DFT results

According to BEEF-vdW, ordered Mg2.5Zn0.5Ag (space group Pbam) has an electronic DOS in a window of about ±0.4 eV centered on the Fermi energy of 0.298 states/eV per atom.
At the PBEsol level, Ni3Cu (space group Imm2) shows an a-axis lattice constant of 2.455 angstrom, a b of 8.078 angstrom and a lattice parameter c of 4.276 angstrom.
According to HSE06, Sc3Cu3SeS5 (space group P31m) has a ΘD (elastic) of 366.8 K.
At the HSEsol level, the (11-20) surface of Mo2CoNi2Si4 (space group P-3m1) (film thickness 7.5 Å) shows a computed bandgap of 0.00 eV.